Computed values

We ran HSE on a regular C-C bond with added O near the interface of SiO2 on the polar faces of 4H-SiC (model 4) (1.1 Å deep in 4H-SiC, interface 1, Si-face (0001) 4H-SiC/SiO<sub>2</sub>) (remark: one site in one model; the passivant doesn't stay bonded at the defect; the defect moves or rebonds away from this site; includes a wider rearrangement of the stack; this method missed its lab check) and found that its E<sub>t</sub> − E<sub>v</sub> (+2/0), 4H-SiC is 0.81 eV.